Computed values

Compound; System; Theory; Remark; Surface energy γ (mean of both faces) [J/m^2]; Energy with respect to the bulk monoclinic (P21/c) phase [meV per cation]; Absolute vacuum-level difference between the two surfaces [eV]
a free-standing (101) film of 6 cation layers cut from tetragonal (P42/nmc) Hf0.5Zr0.5O2; indexed on a 3.6 × 3.6 × 5.2 Å cell, Hf and Zr in alternate planes, 1×2 cell, bare; LDA on r²SCAN+rVV10 geometries; "not checked against measurements; it may have no barrier to the lower form; only metastable"; 1.42; 418.3; 0.03